Calculated properties

When subsurface P_i beneath Ni/Si-terminated NiSi(111) (axes b < a < c, 1.3 P atoms/nm², most stable site 2.15 to 4.3 Å deep) is calculated with r2SCAN+rVV10 on rescaled rev-vdW-DF2 geometries (remark: the same calculation in rev-vdW-DF2 missed its lab check on pure metals; metastable, as a structure with a displaced host atom lies over 1 eV lower), the absorption energy of P relative to PH3(g) − 3/2 H2(g) (negative = exothermic) is 3.51 eV and the energy relative to the P adatom is 4.81 eV.

We ran BEEF-vdW on rescaled rev-vdW-DF2 geometries on interstitial hydrogen just below the aluminum-terminated (110) surface of Al3Ti (1.4 × 10¹⁴ H atoms/cm², most stable position in the 2.15–4.3 Å depth range) (remark: the same calculation in rev-vdW-DF2 missed its lab check on pure metals) and found that its incorporation energy of H with μ_H = ½ E(H2) (gas-phase molecule, negative if exothermic) is 0.28 eV and its energy relative to the H adatom is 0.28 eV.

When subsurface interstitial H under the ferromagnetic Ni(111) surface (2.1 H atoms/nm², most stable site 2.15 to 4.3 Å deep) is calculated with r2SCAN+rVV10 on rescaled rev-vdW-DF2 geometries (remark: the same calculation in rev-vdW-DF2 missed its lab check on pure metals), the incorporation energy of H with μ_H = ½ E(H2) (gas-phase molecule, negative if exothermic) is 0.16 eV and the energy relative to the H adatom is 0.75 eV.

We ran rev-vdW-DF2 on subsurface H_i beneath Co/Si-terminated CoSi(100) (1.3 × 10¹⁴ H atoms/cm², most stable position in the 2.15–4.3 Å depth range) (remark: this method missed its lab check on pure metals; the clean slab may be magnetic) and found that its incorporation energy of H with μ_H = ½ E(H2) (gas-phase molecule, negative if exothermic) is 0.76 eV.

When interstitial nitrogen just below the silicon-terminated (011) surface of IrSi (axes b < a < c, 1.3 N atoms/nm², most stable site 2.15 to 4.3 Å deep) is calculated with RPBE on rescaled rev-vdW-DF2 geometries (remark: the same calculation in rev-vdW-DF2 missed its lab check on pure metals; a whole plane shifted sideways, so it may depend on the slab's size), the absorption energy of N relative to NH3(g) − 3/2 H2(g) (negative = exothermic) is 2.94 eV and the energy relative to the N adatom is 1.06 eV.

We ran RPBE on rescaled rev-vdW-DF2 geometries on interstitial oxygen just below the aluminum-terminated (110) surface of Al3Ta (1.4 O nm⁻², minimum-energy subsurface site no deeper than 2.15 Å) (remark: the same calculation in rev-vdW-DF2 missed its lab check on pure metals) and found that its absorption energy (O referenced to gas-phase H2O − H2, negative = exothermic) is 0.93 eV and its energy relative to the O adatom is 2.14 eV.

When atomic hydrogen incorporated interstitially just below the (0001)-oriented Ru surface (1.7 H nm⁻², minimum-energy subsurface site no deeper than 2.15 Å) is calculated with r2SCAN+rVV10 on rescaled rev-vdW-DF2 geometries (remark: the same calculation in rev-vdW-DF2 missed its lab check on pure metals), the incorporation energy of H with μ_H = ½ E(H2) (gas-phase molecule, negative if exothermic) is 0.41 eV and the energy relative to the H adatom is 1.10 eV.

When interstitial carbon just below the silicon-terminated (10-12) surface of NbSi2 (1.0 × 10¹⁴ C atoms/cm², most stable position in the 2.15–4.3 Å depth range) is calculated with RPBE on rescaled rev-vdW-DF2 geometries (remark: the same calculation in rev-vdW-DF2 missed its lab check on pure metals), the reaction energy for CH4(g) → C(absorbed) + 2 H2(g) (negative if exothermic) is 3.86 eV and the energy relative to the C adatom is 1.66 eV.

We ran r2SCAN+rVV10 on rescaled rev-vdW-DF2 geometries on subsurface interstitial N under the Si-terminated tetragonal MoSi2(112) surface (1.2 N atoms/nm², most stable site up to 2.15 Å deep) (remark: the same calculation in rev-vdW-DF2 missed its lab check on pure metals) and found that its absorption energy of N relative to NH3(g) − 3/2 H2(g) (negative = exothermic) is 2.01 eV and its energy relative to the N adatom is 2.03 eV.

When subsurface interstitial B under the ferromagnetic Co(0001) surface (2.1 × 10¹⁴ B atoms/cm², most stable position in the 2.15–4.3 Å depth range) is calculated with BEEF-vdW on rescaled rev-vdW-DF2 geometries (remark: the same calculation in rev-vdW-DF2 missed its lab check on pure metals), the absorption energy of B relative to BH3(g) − 3/2 H2(g) (negative = exothermic) is -0.10 eV and the energy relative to the B adatom is -0.02 eV.

When atomic hydrogen incorporated interstitially just below the (111)-oriented Rh surface (1.8 × 10¹⁴ H atoms/cm², most stable position in the 2.15–4.3 Å depth range) is calculated with BEEF-vdW on rescaled rev-vdW-DF2 geometries (remark: the same calculation in rev-vdW-DF2 missed its lab check on pure metals), the incorporation energy of H with μ_H = ½ E(H2) (gas-phase molecule, negative if exothermic) is 0.48 eV and the energy relative to the H adatom is 0.80 eV.

We ran BEEF-vdW on rescaled rev-vdW-DF2 geometries on atomic hydrogen incorporated interstitially just below the (110)-oriented Mo surface (1.8 H nm⁻², minimum-energy subsurface site no deeper than 2.15 Å) (remark: the same calculation in rev-vdW-DF2 missed its lab check on pure metals) and found that its incorporation energy of H with μ_H = ½ E(H2) (gas-phase molecule, negative if exothermic) is 0.89 eV and its energy relative to the H adatom is 1.46 eV.

We ran BEEF-vdW on rescaled rev-vdW-DF2 geometries on subsurface interstitial H under the Si-terminated C54-TiSi2(111) surface (axes a < b < c, 1.5 H atoms/nm², most stable site 2.15 to 4.3 Å deep) (remark: the same calculation in rev-vdW-DF2 missed its lab check on pure metals; the clean surface is partly reconstructed) and found that its incorporation energy of H with μ_H = ½ E(H2) (gas-phase molecule, negative if exothermic) is 0.77 eV and its energy relative to the H adatom is 0.92 eV.

When subsurface interstitial B under the Ru/Si-terminated CsCl-type RuSi(110) surface (1.4 × 10¹⁴ B atoms/cm², most stable position in the 2.15–4.3 Å depth range) is calculated with r2SCAN+rVV10 on rescaled rev-vdW-DF2 geometries (remark: the same calculation in rev-vdW-DF2 missed its lab check on pure metals), the absorption energy of B relative to BH3(g) − 3/2 H2(g) (negative = exothermic) is 1.07 eV and the energy relative to the B adatom is 1.01 eV.

When subsurface N_i beneath Al/Ni-terminated NiAl(110) (1.4 N nm⁻², minimum-energy subsurface site no deeper than 2.15 Å) is calculated with r2SCAN+rVV10 on rescaled rev-vdW-DF2 geometries (remark: the same calculation in rev-vdW-DF2 missed its lab check on pure metals), the absorption energy of N relative to NH3(g) − 3/2 H2(g) (negative = exothermic) is 1.60 eV and the energy relative to the N adatom is 1.07 eV.

We ran BEEF-vdW on rescaled rev-vdW-DF2 geometries on subsurface C_i beneath Al/Sc-terminated Al3Sc(111) (1.1 C nm⁻², minimum-energy subsurface site no deeper than 2.15 Å) (remark: the same calculation in rev-vdW-DF2 missed its lab check on pure metals) and found that its reaction energy for CH4(g) → C(absorbed) + 2 H2(g) (negative if exothermic) is 1.59 eV and its energy relative to the C adatom is -0.35 eV.

We ran r2SCAN+rVV10 on rescaled rev-vdW-DF2 geometries on atomic boron incorporated interstitially just below the (111)-oriented Cu surface (2.0 B nm⁻², minimum-energy subsurface site no deeper than 2.15 Å) (remark: the same calculation in rev-vdW-DF2 missed its lab check on pure metals) and found that its absorption energy of B relative to BH3(g) − 3/2 H2(g) (negative = exothermic) is 0.40 eV and its energy relative to the B adatom is -0.55 eV.

When interstitial hydrogen just below the scandium-terminated (010) surface of ScSi (axes c < a < b, 1.7 H atoms/nm², most stable site 2.15 to 4.3 Å deep) is calculated with r2SCAN+rVV10 on rescaled rev-vdW-DF2 geometries (remark: the same calculation in rev-vdW-DF2 missed its lab check on pure metals), the incorporation energy of H with μ_H = ½ E(H2) (gas-phase molecule, negative if exothermic) is -0.22 eV and the energy relative to the H adatom is 0.17 eV.

When subsurface interstitial O under the Si-terminated NiSi2(111) surface (2.0 O atoms/nm², most stable site up to 2.58 Å deep) is calculated with rev-vdW-DF2 (remark: this method missed its lab check on pure metals), the absorption energy (O referenced to gas-phase H2O − H2, negative = exothermic) is 0.76 eV and the energy relative to the O adatom is 0.76 eV.

We ran RPBE on rescaled rev-vdW-DF2 geometries on atomic nitrogen incorporated interstitially just below the (100)-oriented Ir surface (1.7 N nm⁻², minimum-energy subsurface site no deeper than 2.15 Å) (remark: the same calculation in rev-vdW-DF2 missed its lab check on pure metals; the real surface reconstructs, unlike this one) and found that its absorption energy of N relative to NH3(g) − 3/2 H2(g) (negative = exothermic) is 3.29 eV and its energy relative to the N adatom is 2.21 eV.

We ran BEEF-vdW on rescaled rev-vdW-DF2 geometries on atomic oxygen incorporated interstitially just below the (110)-oriented W surface (1.8 × 10¹⁴ O atoms/cm², most stable position in the 2.15–4.3 Å depth range) (remark: the same calculation in rev-vdW-DF2 missed its lab check on pure metals) and found that its absorption energy (O referenced to gas-phase H2O − H2, negative = exothermic) is 3.19 eV and its energy relative to the O adatom is 4.98 eV.

When subsurface interstitial C under the Si-terminated CoSi2(111) surface (2.0 C atoms/nm², most stable site up to 2.58 Å deep) is calculated with r2SCAN+rVV10 on rescaled rev-vdW-DF2 geometries (remark: the same calculation in rev-vdW-DF2 missed its lab check on pure metals; the thin clean slab is slightly more stable with its upper planes slid), the reaction energy for CH4(g) → C(absorbed) + 2 H2(g) (negative if exothermic) is 3.20 eV and the energy relative to the C adatom is -0.27 eV.

We ran r2SCAN+rVV10 on rescaled rev-vdW-DF2 geometries on subsurface H_i beneath Al/Ir-terminated IrAl(110) (2.0 × 10¹⁴ H atoms/cm², most stable position in the 2.15–4.3 Å depth range) (remark: the same calculation in rev-vdW-DF2 missed its lab check on pure metals) and found that its incorporation energy of H with μ_H = ½ E(H2) (gas-phase molecule, negative if exothermic) is 1.37 eV and its energy relative to the H adatom is 2.08 eV.

We ran RPBE on rescaled rev-vdW-DF2 geometries on interstitial carbon just below the aluminum-terminated (100) surface of RuAl (1.4 C nm⁻², minimum-energy subsurface site no deeper than 2.15 Å) (remark: the same calculation in rev-vdW-DF2 missed its lab check on pure metals) and found that its reaction energy for CH4(g) → C(absorbed) + 2 H2(g) (negative if exothermic) is 3.41 eV and its energy relative to the C adatom is 0.61 eV.

We ran r2SCAN+rVV10 on rescaled rev-vdW-DF2 geometries on atomic oxygen incorporated interstitially just below the (111)-oriented Al surface (2.0 × 10¹⁴ O atoms/cm², most stable position in the 2.15–4.3 Å depth range) (remark: the same calculation in rev-vdW-DF2 missed its lab check on pure metals) and found that its absorption energy (O referenced to gas-phase H2O − H2, negative = exothermic) is -1.28 eV and its energy relative to the O adatom is 0.90 eV.

We ran rev-vdW-DF2 on subsurface interstitial H under the Si-terminated TaSi2(10-12) surface (1.0 H atoms/nm², most stable site up to 2.15 Å deep) (remark: this method missed its lab check on pure metals) and found that its incorporation energy of H with μ_H = ½ E(H2) (gas-phase molecule, negative if exothermic) is 0.55 eV and its energy relative to the H adatom is 0.89 eV.